{"formula": "Y2Zn6In", "sg": "No. 164", "xc": "DFT (r2SCAN)", "real dielectric function ε_1(633 nm)": -6.5, "ε_2 at 633 nm": 17}
{"formula": "LuRu3B2", "sg": "No. 191", "xc": "DFT (r2SCAN)", "real dielectric function ε_1(633 nm)": -2.7, "ε_2 at 633 nm": 16}
{"formula": "Pt6CdSn", "sg": "No. 123", "xc": "DFT (r2SCAN)", "real dielectric function ε_1(633 nm)": -7.7, "ε_2 at 633 nm": 40}
{"formula": "Ti2Ga3", "sg": "No. 43", "xc": "DFT (r2SCAN)", "real dielectric function ε_1(633 nm)": 1.2, "ε_2 at 633 nm": 20}
{"formula": "Ni2ZnIn", "sg": "No. 225", "xc": "DFT (r2SCAN)", "real dielectric function ε_1(633 nm)": -4.8, "ε_2 at 633 nm": 9.8}
{"formula": "Ti3Nb2Ir", "sg": "Cmmm", "xc": "DFT (r2SCAN)", "real dielectric function ε_1(633 nm)": 1.5, "ε_2 at 633 nm": 28}
{"formula": "CaRhSn", "sg": "No. 189", "xc": "DFT (r2SCAN)", "real dielectric function ε_1(633 nm)": -5.4, "ε_2 at 633 nm": 19}
{"formula": "Ni2IrSb6", "sg": "No. 162", "xc": "DFT (r2SCAN)", "real dielectric function ε_1(633 nm)": 20, "ε_2 at 633 nm": 45}
{"formula": "ZnIn5Se8", "sg": "No. 216", "xc": "r2SCAN+rVV10", "real dielectric function ε_1(633 nm)": 7.8, "ε_2 at 633 nm": 0.52}
{"formula": "NiPtCuAl", "sg": "No. 216", "xc": "DFT (r2SCAN)", "real dielectric function ε_1(633 nm)": -3.6, "ε_2 at 633 nm": 14}
{"formula": "Er2CoSi2", "sg": "No. 12", "xc": "DFT (r2SCAN)", "real dielectric function ε_1(633 nm)": 3.6, "ε_2 at 633 nm": 16}
{"formula": "Hf2CuP", "sg": "No. 11", "xc": "DFT (r2SCAN)", "real dielectric function ε_1(633 nm)": 5.1, "ε_2 at 633 nm": 13}
{"formula": "SrAuAl", "sg": "No. 194", "xc": "DFT (r2SCAN)", "real dielectric function ε_1(633 nm)": -12, "ε_2 at 633 nm": 7.8}
{"formula": "ScTaPd6", "sg": "No. 123", "xc": "DFT (r2SCAN)", "real dielectric function ε_1(633 nm)": 22, "ε_2 at 633 nm": 39}
{"formula": "ScTiRh2", "sg": "No. 123", "xc": "DFT (r2SCAN)", "real dielectric function ε_1(633 nm)": -0.04, "ε_2 at 633 nm": 15}
{"formula": "Zr3In", "sg": "No. 139", "xc": "DFT (r2SCAN)", "real dielectric function ε_1(633 nm)": 2.8, "ε_2 at 633 nm": 23}
{"formula": "SrNiGa2", "sg": "Cmcm", "xc": "DFT (r2SCAN)", "real dielectric function ε_1(633 nm)": -4.1, "ε_2 at 633 nm": 9.1}
{"formula": "Sc2Ni3Al", "sg": "No. 194", "xc": "DFT (r2SCAN)", "real dielectric function ε_1(633 nm)": -7.0, "ε_2 at 633 nm": 26}
{"formula": "La2Mg4IrCu", "sg": "Amm2", "xc": "DFT (r2SCAN)", "real dielectric function ε_1(633 nm)": -4.5, "ε_2 at 633 nm": 22}
{"formula": "La2Pt5B", "sg": "No. 107", "xc": "DFT (r2SCAN)", "real dielectric function ε_1(633 nm)": 0.73, "ε_2 at 633 nm": 21}
{"formula": "Ba2PdPt3Sb4", "sg": "P-4m2", "xc": "DFT (r2SCAN)", "real dielectric function ε_1(633 nm)": -2.4, "ε_2 at 633 nm": 9.2}
{"formula": "Sc3Rh", "sg": "Pnma", "xc": "DFT (r2SCAN)", "real dielectric function ε_1(633 nm)": -1.3, "ε_2 at 633 nm": 19}
{"formula": "ErPtAl", "sg": "No. 62", "xc": "DFT (r2SCAN)", "real dielectric function ε_1(633 nm)": -3.0, "ε_2 at 633 nm": 16}
{"formula": "Y8SiAs4S3", "sg": "No. 166", "xc": "DFT (r2SCAN)", "real dielectric function ε_1(633 nm)": 5.3, "ε_2 at 633 nm": 6.5}
{"formula": "La4Ni2InGe4", "sg": "No. 12", "xc": "DFT (r2SCAN)", "real dielectric function ε_1(633 nm)": 2.4, "ε_2 at 633 nm": 21}
{"formula": "CaNi2Al3", "sg": "Cmcm", "xc": "DFT (r2SCAN)", "real dielectric function ε_1(633 nm)": 0.42, "ε_2 at 633 nm": 14}
{"formula": "Sr3LaSi8", "sg": "No. 115", "xc": "DFT (r2SCAN)", "real dielectric function ε_1(633 nm)": -1.2, "ε_2 at 633 nm": 14}
{"formula": "Tm2Au", "sg": "Pnma", "xc": "DFT (r2SCAN)", "real dielectric function ε_1(633 nm)": -0.39, "ε_2 at 633 nm": 20}
{"formula": "DyIr2B2", "sg": "Fddd", "xc": "DFT (r2SCAN)", "real dielectric function ε_1(633 nm)": 6.7, "ε_2 at 633 nm": 9.9}
{"formula": "Sr2CaZn2Ge2", "sg": "No. 166", "xc": "r2SCAN+rVV10", "real dielectric function ε_1(633 nm)": 10, "ε_2 at 633 nm": 12}
{"formula": "Ca2Ag5", "sg": "No. 72", "xc": "DFT (r2SCAN)", "real dielectric function ε_1(633 nm)": -13, "ε_2 at 633 nm": 7.1}
{"formula": "Nb5V2Mo4", "sg": "No. 12", "xc": "DFT (r2SCAN)", "real dielectric function ε_1(633 nm)": -4.0, "ε_2 at 633 nm": 28}